Computed values

LaOsSbO in P4/nmm by DFT-r2SCAN -> ρ<sub>calc</sub> 9.62 g cm⁻³, E<sub>compound</sub> − E<sub>competing</sub> phases 193 meV per atom, cohesive energy 6.03 eV atom⁻¹, density of states at the Fermi energy 0.31 per eV per atom
AgCoS<sub>2</sub> in P6<sub>3</sub>/mmc by r2SCAN+rVV10 -> E<sub>form</sub> -0.41 eV atom⁻¹